Simulation summary

MoFeGa [Imm2] (spins up-up-down) was studied in HSE06 hybrid DFT (remark: doubtful: it relaxed to a cell whose proportions differ from the given one's by over 8%), where its V/N equals 14.1 Å3/atom.